First-principles data

According to r2SCAN+rVV10, C6H13Cl2NO (space group P-1) has an EFG Vzz (O) of -18.9 ×10²¹ V/m², an EFG asymmetry parameter η at the O site of 0.86, a magnitude of e²qQ/h at the O site of 11.7 MHz, a highest ν_NQR(O) of 3.16 MHz, an EFG Vzz (N) of -2.95 ×10²¹ V/m² and an EFG asymmetry parameter η at the N site of 0.20.
At the DFT (r2SCAN) level, Ag2BeGeO4 (space group I-4) shows an EFG Vzz (Be) of 0.012 ×10²¹ V/m², an EFG asymmetry parameter η at the Be site of 0.00, a magnitude of e²qQ/h at the Be site of 0.016 MHz, a highest ν_NQR(Be) of 0.008 MHz, an EFG Vzz (Ge) of 0.00 ×10²¹ V/m² and an EFG Vzz (O) of 7.69 ×10²¹ V/m².
According to r2SCAN+rVV10, C13H4F5N (space group P-1) has an EFG Vzz (N) of -9.23 ×10²¹ V/m², an EFG asymmetry parameter η at the N site of 0.13, a magnitude of e²qQ/h at the N site of 4.56 MHz and a highest ν_NQR(N) of 3.57 MHz.
According to DFT (r2SCAN), Ta4Nb5Rh2 (space group C2/m) has an EFG Vzz (Rh) of -6.92 ×10²¹ V/m² and an EFG asymmetry parameter η at the Rh site of 0.68.